Calculated properties

* interstitial H2 molecule in a-InGaZnO of composition In:Ga:Zn = 1:3:2, average over sites adjacent to voids: HISS + transition-state theory with r2SCAN prefactors (remark: a learned potential made the glass; not checked against measurements) log₁₀(k/s⁻¹) of the lowest-barrier H2 migration hop at 100 °C, q = 0 -0.7, log₁₀(k/s⁻¹) of the lowest-barrier H2 migration hop at 250 °C, q = 0 3.0, log₁₀(k/s⁻¹) of the lowest-barrier H2 migration hop at 400 °C, q = 0 5.1
* hydrogen interstitial (H_i) in amorphous In-Zn oxide with In:Zn = 1:3, average over sites: HSE06 + transition-state theory with r2SCAN prefactors (remark: a learned potential made the glass; not checked against measurements; in r2SCAN it would probably ionise first at some sites; a larger cell would probably lower r2SCAN's barrier at some sites) log10 k_hop(100 °C) in s⁻¹, minimum-Ea H migration between metal cations, defect charge -1 3.7, log10 k_hop(250 °C) in s⁻¹, minimum-Ea H migration between metal cations, defect charge -1 6.4, log10 k_hop(400 °C) in s⁻¹, minimum-Ea H migration between metal cations, defect charge -1 7.8
* V_O in amorphous Ga-Zn-O (Ga:Zn = 5:1 at. ratio), average over sites: DD-PBE0 + transition-state theory with r2SCAN prefactors (remark: a learned potential made the glass; not checked against measurements) log10(rate/s⁻¹) at T = 100 °C, vacancy migration by the lowest-barrier single hop, charge +2 2.6, log10(rate/s⁻¹) at T = 250 °C, vacancy migration by the lowest-barrier single hop, charge +2 5.7, log10(rate/s⁻¹) at T = 400 °C, vacancy migration by the lowest-barrier single hop, charge +2 7.3
* O-vacancy defect in a-InGaZnO4 cooled at 3 K ps⁻¹, average over sites: DD-PBE0 + transition-state theory with r2SCAN prefactors (remark: a learned potential made the glass; not checked against measurements; in r2SCAN it would probably ionise first at most sites; a larger cell would probably lower r2SCAN's barrier at most sites) log10(rate/s⁻¹) at T = 100 °C, vacancy migration by the lowest-barrier single hop, charge 0 -10.3, log10(rate/s⁻¹) at T = 250 °C, vacancy migration by the lowest-barrier single hop, charge 0 -3.3, log10(rate/s⁻¹) at T = 400 °C, vacancy migration by the lowest-barrier single hop, charge 0 0.5
* O vacancy occupied by two H in amorphous In-Ga-Zn oxide with In:Ga:Zn = 3:2:1, average over sites: HSE06 + transition-state theory with r2SCAN prefactors (remark: a learned potential made the glass; not checked against measurements; in r2SCAN it would probably ionise first at some sites) log10(Γ/s⁻¹) of the minimum-barrier 2 H(metal) → H(metal) + hydroxyl transition, q = 0, T = 100 °C -3.6, log10(Γ/s⁻¹) of the minimum-barrier 2 H(metal) → H(metal) + hydroxyl transition, q = 0, T = 250 °C 1.1, log10(Γ/s⁻¹) of the minimum-barrier 2 H(metal) → H(metal) + hydroxyl transition, q = 0, T = 400 °C 3.8
* O vacancy holding two H in amorphous In-Ga oxide (In:Ga = 1:1), average over sites: HSE06 (relaxed in HSE06) + transition-state theory with r2SCAN prefactors (remark: a learned potential made the glass; not checked against measurements) log10(Γ/s⁻¹) of the minimum-barrier 2 H(metal) → H(metal) + hydroxyl transition, q = 0, T = 100 °C -3.6, log10(Γ/s⁻¹) of the minimum-barrier 2 H(metal) → H(metal) + hydroxyl transition, q = 0, T = 250 °C 1.2, log10(Γ/s⁻¹) of the minimum-barrier 2 H(metal) → H(metal) + hydroxyl transition, q = 0, T = 400 °C 3.9
* interstitial H in amorphous In-Ga-Zn oxide (In:Ga:Zn = 2:1:1), mean over sites: HSE06 + transition-state theory with r2SCAN prefactors (remark: a learned potential made the glass; not checked against measurements) lg(k/s⁻¹) of the lowest-barrier H⁺ hop to a different O at 100 °C, charge state +1 4.4, lg(k/s⁻¹) of the lowest-barrier H⁺ hop to a different O at 250 °C, charge state +1 6.8, lg(k/s⁻¹) of the lowest-barrier H⁺ hop to a different O at 400 °C, charge state +1 8.2
* O vacancy holding two H in amorphous In-Zn oxide (In:Zn = 1:2), average over sites: DD-PBE0 + transition-state theory with r2SCAN prefactors (remark: a learned potential made the glass; not checked against measurements) log10 k_hop(100 °C) in s⁻¹, minimum-Ea H migration between metal cations, defect charge 0 5.9, log10 k_hop(250 °C) in s⁻¹, minimum-Ea H migration between metal cations, defect charge 0 8.0, log10 k_hop(400 °C) in s⁻¹, minimum-Ea H migration between metal cations, defect charge 0 9.2
* V_O defect in amorphous In2O3, average over sites: DD-PBE0 + transition-state theory with r2SCAN prefactors (remark: a learned potential made the glass; not checked against measurements) log10(rate/s⁻¹) at T = 100 °C, vacancy migration by the lowest-barrier single hop, charge +2 4.5, log10(rate/s⁻¹) at T = 250 °C, vacancy migration by the lowest-barrier single hop, charge +2 6.8, log10(rate/s⁻¹) at T = 400 °C, vacancy migration by the lowest-barrier single hop, charge +2 8.1
* O vacancy holding two H in amorphous Ga-Zn oxide (Ga:Zn = 1:1), average over sites: HSE06 + transition-state theory with r2SCAN prefactors (remark: a learned potential made the glass; not checked against measurements) log10 k_hop(100 °C) in s⁻¹, minimum-Ea H migration between metal cations, defect charge 0 -0.2, log10 k_hop(250 °C) in s⁻¹, minimum-Ea H migration between metal cations, defect charge 0 3.7, log10 k_hop(400 °C) in s⁻¹, minimum-Ea H migration between metal cations, defect charge 0 5.8
* interstitial H2 molecule in a-InGaZnO of composition In:Ga:Zn = 1:4:1, average over sites adjacent to voids: HSE06 (relaxed in HSE06) + transition-state theory with r2SCAN prefactors (remark: a learned potential made the glass; not checked against measurements) log₁₀(k/s⁻¹) of the lowest-barrier H2 migration hop at 100 °C, q = 0 -3.2, log₁₀(k/s⁻¹) of the lowest-barrier H2 migration hop at 250 °C, q = 0 1.3, log₁₀(k/s⁻¹) of the lowest-barrier H2 migration hop at 400 °C, q = 0 3.7
* molecular H2 interstitial defect in amorphous InZnO (In/Zn = 1/5), average over sites adjacent to voids: DD-PBE0 + transition-state theory with r2SCAN prefactors (remark: a learned potential made the glass; not checked against measurements) lg of the lowest-barrier H2 → metal–H + hydroxyl rate in s⁻¹, 0 charge state, 100 °C 6.4, lg of the lowest-barrier H2 → metal–H + hydroxyl rate in s⁻¹, 0 charge state, 250 °C 7.9, lg of the lowest-barrier H2 → metal–H + hydroxyl rate in s⁻¹, 0 charge state, 400 °C 8.8
* an O vacancy in amorphous In-Ga oxide (In:Ga = 1:2), mean over sites: HSE06 (relaxed in HSE06) + transition-state theory with r2SCAN prefactors (remark: a learned potential made the glass; not checked against measurements) log10(rate/s⁻¹) at T = 100 °C, vacancy migration by the lowest-barrier single hop, charge +2 3.4, log10(rate/s⁻¹) at T = 250 °C, vacancy migration by the lowest-barrier single hop, charge +2 6.0, log10(rate/s⁻¹) at T = 400 °C, vacancy migration by the lowest-barrier single hop, charge +2 7.6
* interstitial H2 molecule in a-InGaZnO of composition In:Ga:Zn = 2:3:1, average over sites adjacent to voids: HSE06 (relaxed in HSE06) + transition-state theory with r2SCAN prefactors (remark: a learned potential made the glass; not checked against measurements) lg of the lowest-barrier H2 → metal–H + hydroxyl rate in s⁻¹, 0 charge state, 100 °C 4.1, lg of the lowest-barrier H2 → metal–H + hydroxyl rate in s⁻¹, 0 charge state, 250 °C 6.3, lg of the lowest-barrier H2 → metal–H + hydroxyl rate in s⁻¹, 0 charge state, 400 °C 7.5
* hydrogen interstitial (H_i) in amorphous Ga-Zn oxide with Ga:Zn = 1:5, average over sites: DD-PBE0 + transition-state theory with r2SCAN prefactors (remark: a learned potential made the glass; not checked against measurements) lg(k/s⁻¹) of the lowest-barrier H⁺ hop to a different O at 100 °C, charge state +1 3.4, lg(k/s⁻¹) of the lowest-barrier H⁺ hop to a different O at 250 °C, charge state +1 6.1, lg(k/s⁻¹) of the lowest-barrier H⁺ hop to a different O at 400 °C, charge state +1 7.6
* H interstitial in 2:1:2 (In:Ga:Zn) amorphous In-Ga-Zn oxide, average over sites: HSE06 + transition-state theory with r2SCAN prefactors (remark: a learned potential made the glass; not checked against measurements; in r2SCAN it would probably ionise first at some sites) log10 k_hop(100 °C) in s⁻¹, minimum-Ea H migration between metal cations, defect charge -1 1.7, log10 k_hop(250 °C) in s⁻¹, minimum-Ea H migration between metal cations, defect charge -1 5.0, log10 k_hop(400 °C) in s⁻¹, minimum-Ea H migration between metal cations, defect charge -1 6.8